adsorbate-free Ni(111) surface, ordered monolayer of the carboxylic acid C9H18O2 (R-COOH → RCOO* + ½ H2, R = octyl), 4.81 molecules/nm², 1 per cell; r2SCAN+rVV10 on rev-vdW-DF2 geometries (remark: not checked against measurements; uncertain by about 0.2 μB); change in the ferromagnetic slab's spin moment on coating 0.0 μB per molecule